Simulation summary

Cu occupying an interfacial Si site in the coincidence-matched Si-terminated CoSi2(111)/N-terminated WC-type TaN(0001) heterostructure, one impurity atom per 0.86 nm², near-coincidence match of 7:12 surface cells, in-plane rotation 10.9°, misfit accommodated by straining TaN -2.2% and -2.2% by DFT (PBEsol) (remark: not checked against measurements; an idealized interface, with no sites tried inside the TaN; a lower structure may exist; the clean interface may be only metastable) => segregation energy from a substitutional site in bulk CoSi2 (negative if bound) (most stable site) -0.98 eV
Ni substituting for Si at the Σ5 (310)[001] symmetric tilt grain boundary in fluorite CoSi2, 1 solute atom per 0.89 nm² by RPBE (remark: not checked against measurements) => segregation energy from a substitutional site in bulk CoSi2 (negative if bound) (most stable site) -1.33 eV
Cu-for-Si substitution at the CoSi2(111)/3C-SiC(111) coincidence-lattice interface with Si/Si terminations, one impurity atom per 1.10 nm², near-coincidence match of 9:13 surface cells, in-plane rotation 13.9°, misfit accommodated by straining SiC 1.5% and 1.5% by r2SCAN meta-GGA (remark: not checked against measurements; an idealized interface, with no sites tried inside the SiC) => segregation energy from a substitutional site in bulk CoSi2 (negative if bound) (most stable site) -0.41 eV
Mn on the Co site at the CSL interface between Si-terminated CoSi2(111) and Ru(0001), interfacial solute density of one atom per 0.86 nm², 7:13 surface cells in coincidence at 5.2°, ruthenium layer strained by 2% and 2% by DFT (PBEsol) (remark: not checked against measurements; an idealized interface, with no sites tried inside the Ru) => segregation energy from a substitutional site in bulk CoSi2 (negative if bound) (most stable site) -0.85 eV